Simulation summary

SnSc₇ (space group Fm3̄m, cubic)
functional: DFT (r2SCAN)
DOS at E_F: 0.71 per eV per atom

Ga₅InZn (space group P4/mmm, tetragonal)
functional: DFT (r2SCAN)
DOS at E_F: 0.36 per eV per atom

BaMnSi (space group P4/nmm)
functional: r²SCAN+rVV10
DOS at E_F: 0.16 per eV per atom

Sn₄CuS₈ (space group F4̄3m, cubic)
functional: DFT (r2SCAN)
DOS at E_F: 0.23 per eV per atom

ZnTi₂Zr₂ (space group C2/c, monoclinic)
functional: DFT (r2SCAN)
DOS at E_F: 0.93 per eV per atom

Sn₃PdLa (space group Pmn2₁, orthorhombic)
functional: DFT (r2SCAN)
DOS at E_F: 0.25 per eV per atom

Zn₄Ni₅Mo (space group P4/mmm, tetragonal)
functional: DFT (r2SCAN)
DOS at E_F: 0.42 per eV per atom

AlFe₆Hf₅ (space group Immm, orthorhombic)
functional: DFT (r2SCAN)
DOS at E_F: 0.23 per eV per atom

GaMg₂Sr₂ (space group C2/c, monoclinic)
functional: DFT (r2SCAN)
DOS at E_F: 0.57 per eV per atom

AgPd₂Rh (space group R3̄m, rhombohedral)
functional: DFT (r2SCAN)
DOS at E_F: 0.98 per eV per atom

Sc5NiAu4 (space group P4/mmm)
functional: DFT (r2SCAN)
DOS at E_F: 0.60 per eV per atom

AgMg₂Ba (space group Cmcm, orthorhombic)
functional: DFT (r2SCAN)
DOS at E_F: 0.58 per eV per atom